MgAs4 (space group P41212), temperature: 900, bands: hse06, carriers: electrons, doping: 19
functional: strained cells' stresses (r²SCAN+rVV10)
longitudinal modulus, as AMSET was given it: 93 GPa

AuGa<sub>5</sub>Te<sub>8</sub> (gold gallium telluride) (space group No. 111), temperature: 600, bands: hse06, carriers: holes, doping: 19
functional: strained cells' stresses (r²SCAN+rVV10)
longitudinal modulus, as AMSET was given it: 65 GPa

ordered Sn<sub>0.5</sub>Ge<sub>0.5</sub>Te (space group No. 160), temperature: 300, bands: hse06, carriers: holes, doping: 19
functional: strained cells' stresses (r²SCAN+rVV10)
longitudinal modulus, as AMSET was given it: 68 GPa

Hf<sub>4</sub>Zr<sub>6</sub>Co<sub>9</sub>AuSn<sub>2</sub>Bi<sub>8</sub> (space group No. 81), temperature: 900, carriers: electrons, doping: 19
functional: DFT-r2SCAN
longitudinal modulus, as AMSET was given it: 222 GPa

alpha-GeSe (space group Pnma), temperature: 600, bands: hse06, carriers: electrons, doping: 19
functional: strained cells' stresses (r²SCAN+rVV10)
longitudinal modulus, as AMSET was given it: 56 GPa

chalcopyrite CdSiSb<sub>2</sub>, temperature: 600, bands: hse06, carriers: electrons, doping: 19
functional: strained cells' stresses (r²SCAN)
longitudinal modulus, as AMSET was given it: 86 GPa

Cu3SnP7 (space group P21/m), temperature: 600, bands: hse06, carriers: electrons, doping: 19
functional: strained cells' stresses (r²SCAN)
longitudinal modulus, as AMSET was given it: 131 GPa

CuCdAlTe<sub>3</sub> (copper cadmium aluminum telluride) (space group No. 8)
functional: strained cells' stresses (r²SCAN+rVV10)
longitudinal modulus, as AMSET was given it: 80 GPa

Tl<sub>2</sub>SiTe<sub>3</sub> (space group No. 62), temperature: 600, bands: hse06, carriers: electrons, doping: 19
functional: strained cells' stresses (r²SCAN+rVV10)
longitudinal modulus, as AMSET was given it: 37 GPa

Ag<sub>2</sub>Ga<sub>2</sub>TeS<sub>3</sub> (space group No. 5)
functional: strained cells' stresses (r²SCAN)
longitudinal modulus, as AMSET was given it: 84 GPa

Pb<sub>7</sub>Bi<sub>4</sub>Se<sub>13</sub> (lead bismuth selenide) (space group No. 12)
functional: strained cells' stresses (r²SCAN+rVV10)
longitudinal modulus, as AMSET was given it: 73 GPa

Ag<sub>2</sub>GaAlTe<sub>4</sub> (silver gallium aluminum telluride) (space group No. 121), temperature: 600, bands: hse06, carriers: electrons, doping: 19
functional: strained cells' stresses (r²SCAN+rVV10)
longitudinal modulus, as AMSET was given it: 71 GPa

ordered Hg<sub>0.5</sub>Zn<sub>0.5</sub>Te (space group No. 122), temperature: 600, bands: hse06, carriers: holes, doping: 19
functional: strained cells' stresses (r²SCAN)
longitudinal modulus, as AMSET was given it: 70 GPa

CuAgP4 (space group P21), temperature: 600, bands: hse06, carriers: holes, doping: 19
functional: strained cells' stresses (r²SCAN)
longitudinal modulus, as AMSET was given it: 137 GPa

Cu<sub>3</sub>Hg<sub>2</sub>Ga<sub>3</sub>Ge<sub>4</sub>Te<sub>16</sub> (space group No. 81)
functional: strained cells' stresses (r²SCAN)
longitudinal modulus, as AMSET was given it: 56 GPa

CsSnSb (cesium tin antimonide) (space group No. 156), temperature: 600, bands: hse06, carriers: holes, doping: 19
functional: strained cells' stresses (r²SCAN)
longitudinal modulus, as AMSET was given it: 39 GPa